When ScZr2N3 in I4/mmm (spin-orbit: if heavy) is calculated with phonons alone in r2SCAN, at 300 K, the phonon-limited resistivity at 300 K in r2SCAN, with any correction for spin-orbit coupling is 13.96 μΩ cm and the mean free path of electrons at 300 K in r2SCAN, with any correction for spin-orbit coupling is 7.4 nm. When tetragonal TiZnAl₆ in P4/mmm (spin-orbit: if heavy) is calculated with phonons alone in r2SCAN, at 300 K, the phonon-limited resistivity at 300 K in r2SCAN, with any correction for spin-orbit coupling is 15.94 μΩ cm and the mean free path of electrons at 300 K in r2SCAN, with any correction for spin-orbit coupling is 7.1 nm. When tetragonal Be₄AsTe₃ in I-42m (spin-orbit: if heavy) is calculated with the Boltzmann equation for a metal (on r2SCAN's electron-phonon coupling, with PBEsol's spin-orbit correction), the phonon-limited resistivity at 300 K in r2SCAN, with any correction for spin-orbit coupling is 40.61 μΩ cm, the phonon-limited resistivity at 300 K along the best direction in r2SCAN, with any correction for spin-orbit coupling is 40.48 μΩ cm, the ratio of the highest to the lowest resistivity by direction in r2SCAN, with any correction for spin-orbit coupling is 1.00, the mean free path of electrons at 300 K in r2SCAN, with any correction for spin-orbit coupling is 6.6 nm, the Drude lifetime of the electrons at 300 K is 10.7 fs and the resistivity at 300 K of a square wire 8 nm wide in r2SCAN, with any correction for spin-orbit coupling is 61.2 μΩ cm. When Cr4AlB4 in Immm (spin-orbit: if heavy) is calculated with phonons alone in r2SCAN, at 300 K, the phonon-limited resistivity at 300 K in r2SCAN, with any correction for spin-orbit coupling is 26.75 μΩ cm and the mean free path of electrons at 300 K in r2SCAN, with any correction for spin-orbit coupling is 9.8 nm. When orthorhombic NiCu₃Zn₂ in Pmmm (spin-orbit: if heavy) is calculated with phonons alone in r2SCAN, at 300 K, the phonon-limited resistivity at 300 K in r2SCAN, with any correction for spin-orbit coupling is 4.08 μΩ cm and the mean free path of electrons at 300 K in r2SCAN, with any correction for spin-orbit coupling is 21.7 nm. We ran the Boltzmann equation for a metal (on r2SCAN's electron-phonon coupling, with PBEsol's spin-orbit correction) on cubic LiPtCu₆ in Fm-3m (spin-orbit: if heavy) and found that its phonon-limited resistivity at 300 K in r2SCAN, with any correction for spin-orbit coupling is 6.24 μΩ cm, its phonon-limited resistivity at 300 K along the best direction in r2SCAN, with any correction for spin-orbit coupling is 6.24 μΩ cm, its ratio of the highest to the lowest resistivity by direction in r2SCAN, with any correction for spin-orbit coupling is 1.00, its mean free path of electrons at 300 K in r2SCAN, with any correction for spin-orbit coupling is 21.6 nm, its Drude lifetime of the electrons at 300 K is 28.8 fs and its resistivity at 300 K of a square wire 8 nm wide in r2SCAN, with any correction for spin-orbit coupling is 22.3 μΩ cm. We ran the Boltzmann equation for a metal (on r2SCAN's electron-phonon coupling, with PBEsol's spin-orbit correction) on cubic PtCuBe₂ in Fm-3m (spin-orbit: if heavy) and found that its phonon-limited resistivity at 300 K in r2SCAN, with any correction for spin-orbit coupling is 8.64 μΩ cm, its phonon-limited resistivity at 300 K along the best direction in r2SCAN, with any correction for spin-orbit coupling is 8.64 μΩ cm, its ratio of the highest to the lowest resistivity by direction in r2SCAN, with any correction for spin-orbit coupling is 1.00, its mean free path of electrons at 300 K in r2SCAN, with any correction for spin-orbit coupling is 9.1 nm, its Drude lifetime of the electrons at 300 K is 7.8 fs and its resistivity at 300 K of a square wire 8 nm wide in r2SCAN, with any correction for spin-orbit coupling is 18.6 μΩ cm. We ran the Boltzmann equation for a metal (on r2SCAN's electron-phonon coupling, with PBEsol's spin-orbit correction) on monoclinic LaInBiSb in C2/m (spin-orbit: if heavy) and found that its phonon-limited resistivity at 300 K in r2SCAN, with any correction for spin-orbit coupling is 55.01 μΩ cm, its phonon-limited resistivity at 300 K along the best direction is 35.73 μΩ cm, its ratio of the highest to the lowest resistivity by direction is 21.38, its mean free path of electrons at 300 K in r2SCAN, with any correction for spin-orbit coupling is 7.0 nm, its Drude lifetime of the electrons at 300 K in r2SCAN, with any correction for spin-orbit coupling is 9.2 fs and its resistivity at 300 K of a square wire 8 nm wide in r2SCAN, with any correction for spin-orbit coupling is 71.5 μΩ cm. We ran phonons alone in r2SCAN, at 300 K on trigonal Ti₄BCS₂ in P-3m1 (spin-orbit: if heavy) and found that its phonon-limited resistivity at 300 K in r2SCAN, with any correction for spin-orbit coupling is 29.02 μΩ cm and its mean free path of electrons at 300 K in r2SCAN, with any correction for spin-orbit coupling is 6.4 nm. When trigonal TaMoCN in P3m1 (spin-orbit: if heavy) is calculated with the Boltzmann equation for a metal (on r2SCAN's electron-phonon coupling, with PBEsol's spin-orbit correction), the phonon-limited resistivity at 300 K in r2SCAN, with any correction for spin-orbit coupling is 29.13 μΩ cm, the phonon-limited resistivity at 300 K along the best direction in r2SCAN, with any correction for spin-orbit coupling is 28.06 μΩ cm, the ratio of the highest to the lowest resistivity by direction in r2SCAN, with any correction for spin-orbit coupling is 1.12, the mean free path of electrons at 300 K in r2SCAN, with any correction for spin-orbit coupling is 23.0 nm, the Drude lifetime of the electrons at 300 K in r2SCAN, with any correction for spin-orbit coupling is 52.9 fs and the resistivity at 300 K of a square wire 8 nm wide in r2SCAN, with any correction for spin-orbit coupling is 87.4 μΩ cm. When rhombohedral Sc₃Zr₂N₅ in R-3m (spin-orbit: if heavy) is calculated with phonons alone in r2SCAN, at 300 K, the phonon-limited resistivity at 300 K in r2SCAN, with any correction for spin-orbit coupling is 17.26 μΩ cm and the mean free path of electrons at 300 K in r2SCAN, with any correction for spin-orbit coupling is 8.6 nm. We ran phonons alone in r2SCAN, at 300 K on tetragonal Sc₄TiN₄ in I4/m (spin-orbit: if heavy) and found that its phonon-limited resistivity at 300 K in r2SCAN, with any correction for spin-orbit coupling is 30.54 μΩ cm and its mean free path of electrons at 300 K in r2SCAN, with any correction for spin-orbit coupling is 7.8 nm.